{"compound": "tetragonal Cd14TiTe16", "space_group": "#111", "system": "(104) slab", "method": "r²SCAN", "remark": "may be polar", "surface formation energy [J m⁻²]": 0.3}
{"compound": "trigonal SnV2I6", "space_group": "#162", "system": "(0001) slab", "method": "r²SCAN+rVV10", "remark": "may be polar", "surface formation energy [J m⁻²]": 0.3}
{"compound": "monoclinic LuY9Co8Al6", "space_group": "#6", "system": "(102) slab", "method": "r²SCAN", "surface formation energy [J m⁻²]": 1.1}
{"compound": "hexagonal Zr3Re2Si3C", "space_group": "#193", "system": "(10-10) slab", "method": "r²SCAN", "surface formation energy [J m⁻²]": 1.7}
{"compound": "hexagonal SrPtSb", "space_group": "#187", "system": "(10-11) slab", "method": "r²SCAN", "surface formation energy [J m⁻²]": 0.7}
{"compound": "tetragonal ferrous chromite", "system": "(103) slab", "method": "r²SCAN", "surface formation energy [J m⁻²]": 1.6}
{"compound": "tetragonal BeZnAl2As2Te2", "space_group": "#113", "system": "(102) slab", "method": "r²SCAN", "surface formation energy [J m⁻²]": 0.6}
{"compound": "spinel Y2CdSe4", "space_group": "Fd-3m", "system": "(100) surface", "method": "r²SCAN+rVV10", "surface formation energy [J m⁻²]": 0.7}